transition-state theory on RPBE//r2SCAN+rVV10 run on OH-terminated amorphous SiO2 (4.1 OH nm⁻²), reaction O-H* + O-GaCl2* → (O)2GaCl* + HCl (later ligand exchange; following O-H* + GaCl3 → O-GaCl2* + HCl; the grafted Ga is bonded to one O and one OH of the surface), periodic cell with a 1.45 nm² cross section (remark: r2SCAN+rVV10 missed its lab check on barriers; one patch of a glass that a learned potential made) finished: log10 of the barrier-crossing rate constant (k in s⁻¹) at 100 °C = -3.5, log10 of the barrier-crossing rate constant (k in s⁻¹) at 200 °C = 0.1, log10 of the barrier-crossing rate constant (k in s⁻¹) at 300 °C = 2.4, log10 of the barrier-crossing rate constant (k in s⁻¹) at 400 °C = 4.1
rev-vdW-DF2 run on SiH3Cl* on Si-terminated NiSi2(111) precovered by CH2CHCH2* at 5.2 nm⁻², simulation cell of 1.15 nm² in the surface plane (remark: the surface itself rearranges; the layer has a lower arrangement that the search missed; the search may have missed a lower arrangement of the layer) finished: net adsorbate charge (Bader partitioning of the electron density) = 0.00 e, ΔΦ_ads = -0.12 eV, ω_max of the adsorbate (harmonic) = 2194 cm^-1
transition-state theory on rev-vdW-DF2//r2SCAN+rVV10 run on non-crystalline Si3N4 with surface concentrations [NH2] = 4.3 nm⁻² and [NH] = 4.3 nm⁻², etch step (*N)2(*NH)SiF + HF(g) + HF(g) → (*N)2SiF2 + *NH2 + HF(g) (HF breaking the Si-N back bond (to *NH), with a second HF as the proton's relay), at the silicon atom that originally has one 1.61 Å Si-F bond and 1.70, 1.78 and 1.82 Å Si-N bonds, losing the 1.70 Å bond, 1.16 nm² per cell (remark: r2SCAN+rVV10 missed its lab check on barriers; a higher saddle may lie on the way; a proton is already shared or passed in the adsorbed state; its edge-sharing tetrahedra may be unusually reactive; one patch of a glass that a learned potential made; one site of one small amorphous model; the path runs on past a lower adduct; the products lie above the transition state; the saddle covers only a later part of the step; the surface is metastable, as it has a lower form) finished: log10 of the rate constant in s⁻¹ for reaction from the adsorbed state at 25 °C = -28.3, log10 of the rate constant in s⁻¹ for reaction from the adsorbed state at 250 °C = -10.4, log10 of the rate constant in s⁻¹ for reaction from the adsorbed state at 600 °C = -0.9
r2SCAN+rVV10 run on reconstructed SrO-terminated tetragonal SrTiO3(001) after hydroxylation, with bridging OH on two Sr and lattice OH, carrying 6.6 adsorbed HF per nm², lateral cell area of 1.21 nm² (remark: a rebuilt layer, which a real surface needn't reach) finished: initial-state mean Bader charge of the surface oxygen atoms that go on to bond 1 added H = -1.32 e, post-modification mean Bader charge of surface O bound to 1 added H = -1.29 e, mean length of the intact back bonds to Sr, Ti before the modification (surface O bonded to 1 H of the added atoms) = 2.427 Å, mean length of the intact back bonds to Sr, Ti after the modification (surface O bonded to 1 H of the added atoms) = 2.648 Å
PBEsol on rescaled r2SCAN geometries run on added argon atom in amorphous WSi2, in one cell, at the highest saddle of the easiest endless path, with nearby atoms Si 2.39, W 2.39, Si 2.80 Å away, without zero-point energy (remark: not checked against measurements; a site's energy may be too low, if the glass itself settled; a cell of the glass isn't fully settled; the settled glass's own saddles weren't calculated, which makes the barrier unsure; a most stable site has a host atom moved to another place, and a lower one may have been missed; the chain of hops may not join up in DFT; for H in metallic glasses such barriers are mostly above the measured ones; a learned potential made the glass) finished: diffusion activation energy = 4.55 eV
r2SCAN molecular dynamics run on initially bare monoclinic HfO2(-111), after adding 10.7 HF per nm², one impact of a neutral 50 eV Ar atom, θ = 0° from the surface normal, impact parameter b = 1.26 Å (H, depth 0.3 Å) and 1.79 Å (F, depth 0.2 Å), T_slab = 0 K, depth = 0 at the topmost host atom, negative above (remark: the total energy wasn't well conserved; one trajectory, not a mean) finished: slab KE at t = 26.6 fs = 8.54 eV, slab KE at t = 27.8 fs = 10.73 eV, slab KE at t = 47.2 fs = 24.63 eV, slab KE at t = 75 fs = 19.79 eV, slab KE at t = 107.6 fs = 17.58 eV, slab KE at t = 129.6 fs = 12.94 eV
HSE run on zircon (ZrSiO4), lanthanum substituting for zirconium complexed with the hydrogen interstitial (La_Zr–H_i), charge +2, spin 1, about C1 symmetry, nucleus: O with 1 Si at 1.60 Å, 1 Zr at 2.17 Å and 1 La at 2.41 Å, 2.33 Å from the atom with the most spin (remark: the defect's images may have set the spin's place) finished: oxygen-17 hyperfine interaction tensor eigenvalue closest to zero = 9.96 MHz, ¹⁷O A-tensor eigenvalue of intermediate magnitude = 10.2 MHz, ¹⁷O HFC principal value A_ii (greatest in magnitude) = -37.8 MHz, core-polarisation term of the isotropic ¹⁷O HFCC = 13.5 MHz
harmonic transition-state theory on r2SCAN+rVV10//rev-vdW-DF2 run on SiI3CH2CHCH2(ads) → CH2CHCH2(ads) + SiI3(ads) on NiSi(010) (Ni–Si termination, axis order b < a < c) (remark: the same calculation in rev-vdW-DF2 missed its lab check on barriers; an adsorbate has partly split; only an estimate, as no saddle converged) finished: log10 k_b (s⁻¹ per site, unit coverages) at 300 °C = -2.0
r2SCAN+rVV10 run on single H2 molecule on free-standing 1H-MoSe2 monolayer with one V_Se in the upper Se layer (remark: r2SCAN+rVV10 missed its lab check on the few such cases measured; one such state, which may not be the lowest) finished: energy relative to the free gas, dissociated and chemisorbed = -0.059 eV
r2SCAN+rVV10 run on W-substituted SrZrO3 perovskite (1 W replacing Zr, 1 Sr vacancy, 8-f.u. cell), most stable configuration found, fully relaxed cell, P1 symmetry (remark: not checked against measurements) finished: maximum O displacement from the ideal position = 0.51 Å
BEEF-vdW on rev-vdW-DF2 geometries run on bare Ni(111) surface, ordered monolayer of the phosphonic acid C8H19O3P (R-PO(OH)2 → RPO3H* + ½ H2, R = octyl) (remark: not checked against measurements; a small difference, which magnifies errors) finished: ΔE_rxn per additional molecule for a coverage change from 3.21 to 3.85 nm⁻² (exothermic if negative) = -0.6 eV, ΔE_rxn per additional molecule for a coverage change from 3.85 to 4.81 nm⁻² (exothermic if negative) = -2.4 eV
rev-vdW-DF2 run on AlN(10-10), with one OH on each top Al and one H on each top N, band of the symmetric Si-C stretch of CH3 bonded to Si (one mode per cell) at the reacting site after the step O-H* + SiMe3(NMe2) → O-SiMe3* + HNMe2, 0.9 nm² cell (remark: the product may have lower forms) finished: average bond length for the stretching mode = 1.879 Å
r2SCAN + a Boltzmann size-effect model run on CaNiIn4 (No. 63), single-crystalline, (010) top surface, I ∥ [100], specularity parameter p = 0 at all surfaces (remark: not checked against measurements; its bulk resistivity comes from a calculation that missed its lab check) finished: resistivity at 295 K for a film thickness of 5 nm = 18.8 micro-ohm cm, resistivity at 295 K for a film thickness of 10 nm = 14.2 micro-ohm cm, resistivity at 295 K for a film thickness of 20 nm = 11.8 micro-ohm cm
HSE run on V_O–NH complex near the o-Hf0.5Zr0.5O2(100)/a-SiO2 interface, in orthorhombic Hf0.5Zr0.5O2, 0.3 Å from interface 1 (remark: one site in one model; the passivant doesn't stay bonded at the defect; the defect moves or rebonds away from this site; includes a wider rearrangement of the stack; its depth differs with its charge; this method missed its lab check) finished: defect charge transition energy (+5/+4) above the valence band edge of orthorhombic Hf0.5Zr0.5O2 = 1.53 eV, defect charge transition energy (+4/0) above the valence band edge of orthorhombic Hf0.5Zr0.5O2 = 1.84 eV
harmonic transition-state theory on rev-vdW-DF2 run on reaction of adsorbed (CH3)3CNH2 with adsorbed O to give adsorbed (CH3)3CNH and adsorbed OH on Mo(110) pre-covered with 10.7 O atoms per nm², simulation cell of 1.12 nm² in the surface plane (remark: this method missed its lab check on clean surfaces' barriers; the layer has a lower arrangement that the search missed; the layer rearranges into a higher form than its reference, and a lower one may exist; may be too fast, as any rise to the separated fragments isn't counted) finished: lg(k_f/s⁻¹) at 200 °C, site-normalised, unit coverages = 1.4, lg(k_f/s⁻¹) at 300 °C, site-normalised, unit coverages = 3.3, lg(k_f/s⁻¹) at 400 °C, site-normalised, unit coverages = 4.7
r²SCAN run on RhSi (Pnma), dissolved Ta, rich limits set by the pure elements or spontaneous vacancies, ignoring other compounds (remark: not checked against measurements) finished: Q_int (equilibrium, Rh-rich, from the most stable site) = 4.54 eV, Q_int (equilibrium, Si-rich, from the most stable site) = 4.68 eV
r2SCAN+rVV10 run on unsupported 6-cation-layer Hf0.5Zr0.5O2 (100) slab cleaved from the antipolar Pbca phase, (hkl) relative to a 10.0 Å × 5.2 Å × 5.1 Å cell, planes alternately Hf and Zr, 3 O → 2 N, 1 times per face per 27 Å² cell (remark: not checked against measurements) finished: avg. bond length (cation layer no. 1 from the higher-vacuum-level surface) = 2.076 Å, avg. bond length (cation layer no. 2 from the higher-vacuum-level surface) = 2.122 Å, avg. bond length (cation layer no. 3 from the higher-vacuum-level surface) = 2.140 Å, avg. bond length (cation layer no. 4 from the higher-vacuum-level surface) = 2.140 Å, avg. bond length (cation layer no. 5 from the higher-vacuum-level surface) = 2.156 Å, avg. bond length (cation layer no. 6 from the higher-vacuum-level surface) = 2.042 Å
RPBE on rescaled rev-vdW-DF2 geometries run on outward diffusion of F at the Si-terminated C49-TiSi2(021) surface, axes a < c < b, 1.2 F atoms/nm², from its most stable site 2.37 to 4.73 Å deep to that up to 2.37 Å deep (remark: not checked against measurements; the real surface would probably be partly covered by its own adatoms; metastable, as a structure with a displaced host atom lies lower; a lower route may have been missed) finished: overall electronic energy barrier (w/o ZPVE) = 0.00 eV
r2SCAN ΔSCF on r2SCAN+rVV10 geometries run on chlorine-passivated Si(111) surface with one Cl per outermost Si atom, C atom (in CF2; bonded to 2 F, and to Cl and Si of the surface) of reacted CF2 (turned into CClF2 (with Cl from the slab, on Si)), coverage 0.87 × 10¹⁴ cm⁻² (remark: not checked against measurements; other products may be lower) finished: ΔE_B(C 1s) relative to C bound to 2 F in CF2(g) = -3.29 eV, initial-state contribution to the C 1s core-level shift relative to C bonded to 2 F in gas-phase CF2 = 0.82 eV, C 1s final-state shift (screening part only) vs. C bonded to 2 F in CF2(g) = -4.11 eV
RPBE run on interstitial Cu at the Σ5 (310)[001] symmetric tilt grain boundary in rock-salt TiN, area per solute atom of 0.57 nm² (remark: not checked against measurements) finished: ground-state-site segregation energy from an interstitial site in bulk TiN (negative if energetically favourable) = -5.35 eV
PW6B95-D3(BJ)//ωB97X-D3(BJ) run on silyl-transfer reaction CuI + Si2Cl6 → Cu(SiCl3) + SiCl3I in the gas phase (remark: not checked against measurements; the saddle lies below the separated products) finished: 298 K activation enthalpy for the singlet channel measured from the separated-reactant asymptote = 5.7 kJ/mol
PBEsol (partly with r2SCAN force constants) + T-matrix and Boltzmann transport run on zinc-blende InAs (F-43m), H on As's site, neutral, H relaxed off the site, like an interstitial beside a vacancy, 1e20 defects/cm³ (remark: the same calculation in r2SCAN missed its lab check; from a small supercell, whose images affect the defect strongly; the host's gap nearly or wholly closes in this functional; rough, as a distortion around the defect is nearly unstable) finished: κ_L (300 K, defect mass perturbation only) = 18.0 W/(m K), phonon thermal conductivity at room temperature with defect-induced force-constant changes but no mass difference = 7.94 W/(m K)
HISS run on Sb_Si point defect near the interface of SiO2 on Si3N4, 1.3 Å deep in the a-SiO2 layer measured from interface 2, bonded to 1 N and 3 O (remark: one site in one model; the same calculation in HSE06 missed its lab check) finished: (+1/0) charge transition level above the VBM of amorphous Si3N4 = 0.74 eV, (0/-1) charge transition level above the VBM of amorphous Si3N4 = 1.51 eV
r²SCAN run on single germanium vacancy near the boundary between SiO2 and (001) Si0.5Ge0.5 pseudomorphically strained to silicon, depth in Si0.5Ge0.5 = 3.7 Å relative to interface 1, first-shell neighbours 1×Ge, 3×Si (remark: one site in one model; the same calculation in HSE06 missed its lab check) finished: U_eff = E(q+1) + E(q−1) − 2E(q) at q = -1 = 0.20 eV